Simulation summary

With HSE06, we obtain for Ag2MgSiSe4 (Pmn21) a theoretical lowest direct bandgap of 1.96 eV and a theoretical band gap with SOC of 1.96 eV.
Calculations on scandium trifluoride (ScF3) (P6/mmm) with HSE06 yield a theoretical lowest direct bandgap of 9.20 eV.
With r2SCAN, we obtain for antiperovskite Ca3PbO a theoretical lowest direct bandgap of 0.20 eV.
Calculations on magnesium tetrahydroaluminate (MgAl2H8) (P-3m1) with HSE06 yield a theoretical lowest direct bandgap of 6.17 eV.
With HSE06, we obtain for rocksalt barium monoxide a theoretical lowest direct bandgap of 3.27 eV and a theoretical band gap with SOC of 3.23 eV. In experiments on it, the smallest direct gap is 3.98 eV (NaCl type, single crystal, 2 K, direct gap at X point) and the band gap is 3.8 eV.
With r2SCAN, we obtain for NiIrF6 (R-3) a theoretical lowest direct bandgap of 0.54 eV.
With HSE06, we obtain for Cr1 F1 O1 (Pmmn) a theoretical lowest direct bandgap of 4.09 eV.
Calculations on Sr3Fe3TaSi2O14 (P321) with PBE0 yield a theoretical lowest direct bandgap of 5.15 eV, a theoretical band gap with SOC of 4.95 eV, a density of 4.79 g cm⁻³ and an energy above the convex hull of competing phases of -1 meV atom⁻¹.